Computed values

At the AM05 level, GaAl2P3 [Imm2] shows a calculated minimum direct energy gap of 1.854 eV.
At the GGA-PBEsol level, ScHOSe [P21/m] shows a calculated minimum direct energy gap of 1.811 eV.